r2SCAN run on monoclinic Ti2NbN3 (titanium niobium nitride) in C2/m, +3.6% [010]/[100] shear strain finished: electronic DOS in a window of about ±0.4 eV centered on the Fermi energy = 0.408 states/eV per atom
PBE run on Ta9Co2S6 in P-62m, -0.75% biaxial strain in the (0001) plane finished: electronic DOS in a window of about ±0.4 eV centered on the Fermi energy = 0.524 states/eV per atom, energy difference ΔE with respect to the unstrained lattice = 1.336 meV atom⁻¹, average in-plane normal stress (+ tensile, − compressive) = -1.439 GPa
PBE+D3(BJ) run on orthorhombic In4B4As3Sb5 in Pmm2 finished: electronic DOS in a window of about ±0.4 eV centered on the Fermi energy = 0.194 states/eV per atom
LDA run on cubic WTe2 (tungsten ditelluride) in Pa-3 finished: electronic DOS in a window of about ±0.4 eV centered on the Fermi energy = 1.333 states/eV per atom